{"compound": "PdCo4Zr", "space_group": "F-43m, No. 216", "system": "Ni-for-Co substitution, 1/16 substitution", "method": "DFT-PBEsol", "DOS near EF (about ±0.4 eV) [states/eV per atom]": 1.276, "spin polarization near the Fermi level [%]": -65.07, "total spin moment ms of the cell [μ_B]": 20.88, "largest on-site spin moment [μ_B]": 1.488}
{"compound": "niobium monosulfide", "space_group": "P-3m1, No. 164", "system": "Zr-for-Nb substitution, 1/18 substitution", "method": "DFT-HSE06", "DOS near EF (about ±0.4 eV) [states/eV per atom]": 0.485}
{"compound": "Au4Ti3Zr", "space_group": "P4mm, No. 99", "system": "neutral O at an interstitial site, calculated in a cell of 32 atoms", "method": "DFT-PBEsol", "DOS near EF (about ±0.4 eV) [states/eV per atom]": 0.573}
{"compound": "NiCu2O4", "space_group": "Fddd", "system": "Pd substituting for Ni, 1 in 4", "method": "DFT-PBEsol", "DOS near EF (about ±0.4 eV) [states/eV per atom]": 0.633, "spin polarization near the Fermi level [%]": -15.32, "total spin moment ms of the cell [μ_B]": 6.696, "largest on-site spin moment [μ_B]": 1.378}
{"compound": "L12 Ir3V", "system": "In-for-Ir substitution, 1/24 substitution", "method": "vdW-DF-cx", "DOS near EF (about ±0.4 eV) [states/eV per atom]": 0.708}
{"compound": "CoFeCr6B4", "space_group": "Amm2, No. 38", "method": "DFT-r2SCAN", "DOS near EF (about ±0.4 eV) [states/eV per atom]": 0.681}
{"compound": "VPd3", "space_group": "Pm-3m", "system": "Mg substituting for Pd, 1 in 24", "method": "DFT-r2SCAN", "DOS near EF (about ±0.4 eV) [states/eV per atom]": 0.772, "spin polarization near the Fermi level [%]": 61.13, "largest on-site spin moment [μ_B]": 1.923}
{"compound": "TaZr3Y3N8", "space_group": "R-3m, No. 166", "method": "r2SCAN+SOC", "DOS near EF (about ±0.4 eV) [states/eV per atom]": 0.176}
{"compound": "ZnPd3Pt3", "space_group": "P6_3/m, No. 176", "system": "neutral O at an interstitial site, calculated in a cell of 28 atoms", "method": "HISS", "DOS near EF (about ±0.4 eV) [states/eV per atom]": 0.716}
{"compound": "Ba2ScN4", "space_group": "I4/mmm", "method": "DFT-PBEsol", "DOS near EF (about ±0.4 eV) [states/eV per atom]": 0.985}
{"compound": "CoTa", "space_group": "P6_3/mmc, No. 194", "method": "r2SCAN+rVV10", "DOS near EF (about ±0.4 eV) [states/eV per atom]": 1.107}
{"compound": "L12 FePt3", "space_group": "Pm-3m", "method": "DFT-r2SCAN", "DOS near EF (about ±0.4 eV) [states/eV per atom]": 0.795, "spin polarization near the Fermi level [%]": -32.07, "largest on-site spin moment [μ_B]": 3.580, "orbital moment of the most magnetic element [μ_B]": 0.068, "experiment": "ordered moment = 3.3 μB (Cu3Au type, for Fe, 0 K, saturation moment)"}
{"compound": "PtBa2As2", "space_group": "C2/m, No. 12", "system": "Te-for-As substitution (3-fold site), 1/12 substitution", "method": "r2SCAN+SOC", "DOS near EF (about ±0.4 eV) [states/eV per atom]": 0.385}
{"compound": "SnZnCrSe4", "space_group": "Imma", "method": "DFT-PBEsol", "DOS near EF (about ±0.4 eV) [states/eV per atom]": 0.299, "spin polarization near the Fermi level [%]": 10.56, "largest on-site spin moment [μ_B]": 2.660}
{"compound": "InB4N4P", "space_group": "R3m, No. 160", "system": "As-for-P substitution, 14.3% As doping", "method": "DFT (LDA)", "DOS near EF (about ±0.4 eV) [states/eV per atom]": 0.144}
{"compound": "B1 indium(III) arsenide", "system": "Re-for-In substitution, 1/16 substitution", "method": "mBEEF", "remark": "doubtful", "DOS near EF (about ±0.4 eV) [states/eV per atom]": 0.435}
{"compound": "ZnPd6Cr", "space_group": "Pmmm, No. 47", "system": "Ni-for-Zn substitution, 1/4 substitution", "method": "DFT-HSE06", "DOS near EF (about ±0.4 eV) [states/eV per atom]": 0.559, "spin polarization near the Fermi level [%]": -32.33, "total spin moment ms of the cell [μ_B]": 4.657, "largest on-site spin moment [μ_B]": 3.605}
{"compound": "Pd4LaGe2", "space_group": "P4_2/mnm, No. 136", "system": "Sn-for-Ge substitution, 1/8 substitution", "method": "HISS", "DOS near EF (about ±0.4 eV) [states/eV per atom]": 0.405}
{"compound": "Ba4Sr4Ca5", "space_group": "P-1", "method": "HSE12s", "DOS near EF (about ±0.4 eV) [states/eV per atom]": 1.217}
{"compound": "cubic scandium mononitride", "system": "Re-for-Sc substitution, 3.7% Re doping", "method": "DFT-HSE06", "remark": "doubtful: the cells may be in different spin or electronic states, so their differences needn't come from the stated change", "DOS near EF (about ±0.4 eV) [states/eV per atom]": 0.109}
{"compound": "CaRh2Si2", "space_group": "I4/mmm", "system": "Al substituting for Si, 1 in 10", "method": "DFT-HSE06", "DOS near EF (about ±0.4 eV) [states/eV per atom]": 0.255}
{"compound": "Al3Cu2Co", "space_group": "P3m1, No. 156", "system": "neutral antisite Co on the Al sublattice (next to 9 Al and 3 Co), calculated in a cell of 54 atoms", "method": "DFT-PBEsol", "DOS near EF (about ±0.4 eV) [states/eV per atom]": 0.527, "spin polarization near the Fermi level [%]": -11.11, "total spin moment ms of the cell [μ_B]": 4.493, "largest on-site spin moment [μ_B]": 0.668}
{"compound": "Ru6WTi5", "space_group": "Immm, No. 71", "method": "DFT-r2SCAN", "DOS near EF (about ±0.4 eV) [states/eV per atom]": 0.687}
{"compound": "NiFe4CuO8", "space_group": "C2/m, No. 12", "method": "DFT-PBEsol", "remark": "doubtful", "DOS near EF (about ±0.4 eV) [states/eV per atom]": 0.604, "spin polarization near the Fermi level [%]": -58.72, "largest on-site spin moment [μ_B]": 3.245}
{"compound": "Pt4S2Se3Te3", "space_group": "Pm, No. 6", "system": "neutral Se monovacancy (site 1 of 3), calculated in a cell of 24 atoms", "method": "rMS-RPBEl", "DOS near EF (about ±0.4 eV) [states/eV per atom]": 0.303}
{"compound": "Ga4N2PSb", "space_group": "Pmm2, No. 25", "system": "neutral antisite Ga on the P sublattice, calculated in a cell of 32 atoms", "method": "DFT-HSE06", "DOS near EF (about ±0.4 eV) [states/eV per atom]": 0.107}
{"compound": "Ca3N", "space_group": "P63/mcm", "method": "HISS", "DOS near EF (about ±0.4 eV) [states/eV per atom]": 0.375}
{"compound": "NiRhInCo5", "space_group": "Pm, No. 6", "method": "SOGGA", "DOS near EF (about ±0.4 eV) [states/eV per atom]": 1.118, "spin polarization near the Fermi level [%]": -57.26, "largest on-site spin moment [μ_B]": 1.726}
{"compound": "Pt9Y2Sb", "space_group": "P4/mmm, No. 123", "system": "Bi-for-Sb substitution, 1/4 substitution", "method": "DFT-HSE06", "DOS near EF (about ±0.4 eV) [states/eV per atom]": 0.370}
{"compound": "Ni7B3", "space_group": "P6_3mc, No. 186", "system": "neutral C at an interstitial site, calculated in a cell of 40 atoms", "method": "DFT-PBEsol", "DOS near EF (about ±0.4 eV) [states/eV per atom]": 0.534}
{"compound": "ZnAu2Pt", "space_group": "P4mm, No. 99", "method": "DFT-HSE06", "DOS near EF (about ±0.4 eV) [states/eV per atom]": 0.236, "G_Hill [GPa]": 38.86, "polycrystalline Young's modulus (Hill) [GPa]": 107.7, "second-order elastic constant C11 [GPa]": 228.5, "second-order elastic constant C12 [GPa]": 105.7, "second-order elastic constant C13 [GPa]": 143.7}
{"compound": "SrHfIr2Al", "space_group": "I-4m2", "system": "neutral Sr vacancy, 25-atom cell", "method": "DFT-HSE06", "DOS near EF (about ±0.4 eV) [states/eV per atom]": 0.396}